Calculated properties

Formula	Space group	Functional	Volume [Å³ per atom]
NbW2Mo3	Amm2	PET-OMAD-S (machine-learned potential)	16